Simulation summary

crystal	space group	system	method	lattice constant a [Å]	lattice constant c [Å]	mean distance from the doped site to its 6 nearest neighbours [Å]	change in volume per atom [%]
hexagonal GeSb4Te7	No. 164	Rh incorporated on the Sb sublattice (Rh_Sb) (site 1 of 2), 1 in 12	r2SCAN+rVV10	4.245	23.74	2.727	-1.813